zircon-type HfSiO4, substitutional Ti on the Hf site complexed with substitutional N on the O site, charge 0, spin 1/2, about Cs symmetry, nucleus: O with 1 Si at 1.63 Å and 2 Hf at 2.11 to 2.28 Å, 2.86 Å from the atom with the most spin, mean of 2 alike / HSE06 / ¹⁷O A-tensor eigenvalue of smallest magnitude: -3.04 MHz / intermediate-magnitude principal value of the ¹⁷O hyperfine tensor: -3.13 MHz / largest-magnitude principal value of the ¹⁷O hyperfine tensor: -12.5 MHz / core correction A1c to the ¹⁷O Fermi-contact hyperfine coupling: 2.29 MHz